Q: What does r2SCAN+SOC give for the (10-10) surface of Zr2NiP2 (P63/mmc) (6.5 Å film) (remark: doubtful: it includes the strain energy of another functional's geometry)?
A: The surface energy is 2.18 J/m².

Task: estimate the r²SCAN result for the (110) surface of RhNiCu4 (P4/mmm) (slab thickness = 7.3 Å).
Answer: surface energy 1.98 J/m²

Q: What does PBEsol+U give for the (100) surface of VAlO3 (P21/m) (slab thickness = 19.6 Å) (remark: not the ground state; doubtful: it includes the strain energy of another functional's geometry)?
A: The surface energy is 1.81 J/m².

Q: What does SevenNet-0 (machine-learned potential) give for the (010) surface of UReB4 (Cmmm) (slab thickness = 13.9 Å)?
A: The surface energy is 1.98 J/m².

Task: estimate the r²SCAN result for the (010) surface of LiCNS (Pnma) (slab thickness = 9.1 Å).
Answer: surface energy 0.15 J/m²

Q: What does LDA give for the (110) surface of Zr4Zn3Al (P4/mmm) (slab thickness = 4.3 Å) (remark: doubtful: it includes the strain energy of another functional's geometry)?
A: The surface energy is 1.92 J/m².

Task: estimate the HSE12 result for the (11-20) surface of MgGa (P-6m2) (slab thickness = 4.7 Å) (remark: doubtful: it includes the strain energy of another functional's geometry).
Answer: surface energy 0.67 J/m²

Q: What does r²SCAN give for the (001) surface of Ti5MnPt6 (Immm) (slab thickness = 11.8 Å) (remark: doubtful)?
A: The surface energy is 2.24 J/m².

Q: What does HSE03 give for the (110) surface of MgZrRuRh (F-43m) (slab thickness = 8.9 Å) (remark: doubtful: it includes the strain energy of another functional's geometry)?
A: The surface energy is 2.03 J/m².

Task: estimate the GGA-PBEsol result for the (100) surface of LaRhAsO (P4/nmm) (8.2 Å film).
Answer: surface energy 1.08 J/m²

Task: estimate the r²SCAN result for the (11-20) surface of CsTlTe (P3m1) (slab thickness = 12.4 Å).
Answer: surface energy 0.13 J/m²

Q: What does r²SCAN give for the (110) surface of Ti2InAl (P4/mmm) (slab thickness = 4.1 Å)?
A: The surface energy is 1.60 J/m².

Q: What does LDA give for the (10-10) surface of Cs3ClBr2 (P-3m1) (slab thickness = 17.4 Å) (remark: doubtful: it includes the strain energy of another functional's geometry)?
A: The surface energy is 0.26 J/m².

Q: What does optB88-vdW give for the (100) surface of Pb4SnSe2Te3 (Imm2) (8.9 Å film) (remark: doubtful: it includes the strain energy of another functional's geometry)?
A: The surface energy is 0.33 J/m².

Task: estimate the HISS result for the (100) surface of MgLaRhSi2 (I-4m2) (slab thickness = 8.2 Å) (remark: doubtful: it includes the strain energy of another functional's geometry).
Answer: surface energy 1.48 J/m²

Q: What does PET-OMat-S (machine-learned potential) give for the (110) surface of half-Heusler HfRuSb (slab thickness = 17.7 Å)?
A: The surface energy is 1.26 J/m².

Q: What does GGA-PBEsol give for the (101) surface of La2Sb (P4/nmm) (slab thickness = 12.3 Å)?
A: The surface energy is 1.02 J/m².

Task: estimate the LDA result for the (100) surface of PtTe5 (P2/m) (slab thickness = 15.3 Å) (remark: doubtful: it includes the strain energy of another functional's geometry).
Answer: surface energy 0.42 J/m²

Q: What does PET-OMat-S (machine-learned potential) give for the (11-20) surface of RhNiCu2 (R-3m) (slab thickness = 3.9 Å)?
A: The surface energy is 2.03 J/m².

Q: What does r2SCAN+SOC give for the (100) surface of NbCu2 (I4/mmm) (slab thickness = 6.8 Å)?
A: The surface energy is 2.26 J/m².

Q: What does r2SCAN+SOC give for the (100) surface of TlInF3 (I4/mmm) (slab thickness = 4.3 Å)?
A: The surface energy is 0.26 J/m².

Task: estimate the MACE-MPA-0 (machine-learned potential) result for the (111) surface of cubic K2IrBr6 (slab thickness = 17.6 Å).
Answer: surface energy 0.00 J/m²

Task: estimate the GGA-PBEsol result for the (110) surface of TiNi3Zn2 (P4/mmm) (slab thickness = 5.8 Å).
Answer: surface energy 1.87 J/m²

Task: estimate the HISS result for the (010) surface of Pd3NiZn2 (Cmmm) (slab thickness = 6.3 Å) (remark: doubtful: it includes the strain energy of another functional's geometry).
Answer: surface energy 1.36 J/m²